Simulation summary

compound	symmetry	system	method	remark	spin polarisation near the Fermi level [%]
MnCoPtAl	F4̄3m	(110) face, slab thickness = 6.3 Å	r2SCAN	doubtful	-13.26